Simulation summary

formula  space group  case  measured  theory  result
scandium gallium aluminum nitride (Sc2GaAlN4)  P3m1, #156  (11-20) surface, t_film = 6.6 Å  -  PBEsol  electron affinity (EA) 2.33 eV
cuprite (Cu2O)  -  N on the O site, 12.5% N substitution  undoped Cu2O (cuprite, Pn-3m): band gap = 2.17 eV  PBEsol  calculated width of the largest electronic gap close to EF 0.564 eV; calculated HOMO-LUMO energy gap ΔEHL 0.000 eV